Simulation summary

Calculations on Bi4O5F2 (P21) with r²SCAN yield a mass per unit volume of 8.03 g cm⁻³, an energy relative to the most stable decomposition products of 21 meV atom⁻¹ and a crystal binding energy relative to isolated atoms of 3.90 eV atom⁻¹.

With HSE06, we obtain for LiBe2BS4 (Pmn21) an enthalpy of formation of -1.02 eV atom⁻¹.

With PBEsol, we obtain for La₂CoCu₂ (Cmcm) a net magnetic moment μ of 0.00 μB/atom.

Calculations on the (100) surface of zirconium dibromide (P-1) with r²SCAN+rVV10 yield a γ_surf of 0.17 J/m^2.

With r²SCAN+U, we obtain for the (10-2) surface of WMoO6 (P21) a γ_surf of 0.43 J/m^2.

Calculations on the (20-3) surface of Y₂C₃Te (C2/m) with r²SCAN+rVV10 (remark: perhaps lowered by a distortion) yield a γ_surf of 0.68 J/m^2.

Calculations on SmMoN₃ (R3c) with HSE06 yield an enthalpy of formation of -0.85 eV atom⁻¹.

Calculations on filled skutterudite ThFe₄P₁₂ with r²SCAN yield a shear modulus μ of 151 GPa and a Young's modulus of 349 GPa.

Calculations on silicon monotelluride (P6₃mc) with optB86b-vdW yield an enthalpy of formation of 0.04 eV atom⁻¹.

Calculations on the (110) surface of MgNi₃B (Pm-3m) with r²SCAN+rVV10 yield an electron work function of 4.46 eV.

Calculations on the (11-20) surface of Cu3Sn (P63/mmc) with r²SCAN+rVV10 yield an electron work function of 4.65 eV.

Calculations on the (211) surface of Zn₂SbI (I-42d) with r²SCAN+rVV10 yield a γ_surf of 0.45 J/m^2.

With r²SCAN+rVV10, we obtain for the (111) surface of CaO₃ (Aea2) (remark: may be polar) a γ_surf of 1.13 J/m^2.

Calculations on La₃ThNb₈Al₁₆ (I4/mmm) with r²SCAN yield a bulk modulus B0 of 109 GPa.

With r²SCAN, we obtain for the (10-10) surface of Sc₉Zr₄Re₂₃ (P31m) a γ_surf of 2.74 J/m^2.

With r²SCAN, we obtain for Ga₂Al₂GeSb₂Te (C2) an optical dielectric constant calculated with r2SCAN of 11.91.

Calculations on BaSrOTe (P4/nmm) with r²SCAN yield an atomic volume of 29.8 Å^3/atom.

Calculations on HfTi₃Sn₈O₁₆ (C222) with r²SCAN yield an atomic volume of 15.8 Å^3/atom.

With r²SCAN, we obtain for ErZnGa (P6₃mc) a mean formation energy of a set of vacancies of 2.17 eV.

With PBE0, we obtain for Lu3YO6 (R-3) a net magnetic moment μ of 0.00 μB/atom.

With r²SCAN, we obtain for Ca₁₂Ga₈Al₃Si₁₂AsN₃₆ (P1) an atomic volume of 12.0 Å^3/atom.

With HSE06, we obtain for lithium bismuthate (R3c) a computed minimum direct band gap of 2.01 eV. In experiments on LiBiO3 (Pccn), the optical gap is 1.7 eV (diffuse reflectance).

With r²SCAN, we obtain for MgCo10Zn4Si5 (P4/mmm) a computed band gap Eg of 0.00 eV.

With r²SCAN, we obtain for the (100) surface of monoclinic strontium zinc tungstate a γ_surf of 1.02 J/m^2.